An In atom (bonded to 5 O at 2.07 to 2.30 Å) in amorphous In-Zn-O with In:Zn = 2:1 (defect-free, quenched sample 4) was studied in HSE06 on r²SCAN geometries (remark: such values missed their lab check, which had only other elements; a learned potential made the glass), where its C_Q (e²qQ/h) of ¹¹⁵In equals 105 MHz.